Simulation summary

With r2SCAN, we obtain for Ir3Si (I4/mcm) a G of 121 GPa and a Young's modulus of 324 GPa.
Calculations on the InMgS₄Y (001) surface (P4₁22, No. 91) with r2SCAN+rVV10 yield a specific surface energy of 0.7 J/m^2.
Calculations on the (110) surface of NiB (I41/amd) (no spin) with r2SCAN yield a specific surface energy of 1.6 J/m^2.
Calculations on Al₄Be₃N₆ (P6₃/mmc, No. 194) with HSE06 yield a calculated smallest valence-to-conduction band separation at the same k-point of 5.24 eV, a density ρ of 3.09 g/cm3 and an energy relative to competing phases of 117 meV/atom.
With optB86b-vdW, we obtain for S₃Si₂ (R3̄, No. 148) an average volume per atom of 23 Å³ per atom.
Calculations on CoO₄Zn₃ (Pmn2₁, No. 31) (u: Co 3.3) with r2SCAN+U with 3.3 eV on Co yield an overpotential for the oxygen evolution reaction (OER) of 0.86 V, a ΔG_O* − ΔG_OH* of 2.09 eV and a free energy of adsorption ΔG_ads of OH of 0.63 eV.
With HSE06, we obtain for CaHg₄K₆Se₄ (P4̄3m, No. 215) a calculated smallest valence-to-conduction band separation at the same k-point of 2.67 eV and a calculated fundamental gap including spin–orbit effects of 2.45 eV.
Calculations on the (111) surface of Mo6Ni16As7 (Fm-3m) (no spin) with r2SCAN yield a specific surface energy of 1.5 J/m^2.